Computed values

PbUSn2S6 (R3) | r2SCAN+rVV10 | electron mass (in the ab plane): 29 m_e
K2PuAl2Sb4 (C2/m, monoclinic) | r2SCAN+rVV10 | electron mass (along c): 0.97 m_e | electron mass (along b): 1.2 m_e | electron mass (normal to the bc plane): 19 m_e
Zn2V4O9 (P-1) | r2SCAN+U | electron mass (at 14° from b): 3.3 m_e | electron mass (at 19° from the normal to the bc plane): 11 m_e | electron mass (at 13° from c): 18 m_e
Cs2AgBi (Cmcm, orthorhombic) | r2SCAN+rVV10 | electron mass (along c): 0.24 m_e | electron mass (along b): 0.25 m_e | electron mass (along a): 0.28 m_e
K2SrZn2H8 (R-3m, rhombohedral) | r2SCAN meta-GGA | electron mass (in the ab plane): 0.63 m_e | electron mass (along c): 2.2 m_e
Li2DyErS4 (P2/m, monoclinic) | r2SCAN meta-GGA | electron mass (at 7° from c): 0.45 m_e | electron mass (along b): 0.46 m_e | electron mass (at 7° from the normal to the bc plane): 0.58 m_e
Cs3Tm3PaS8 (R-3m, rhombohedral) | r2SCAN+rVV10 | electron mass (in the ab plane): 0.58 m_e | electron mass (along c): 0.63 m_e
TlAuUS3 (Cmcm) | r2SCAN+rVV10 | electron mass (along a): 2.7 m_e | electron mass (along c): 3.1 m_e | electron mass (along b): 7.6 m_e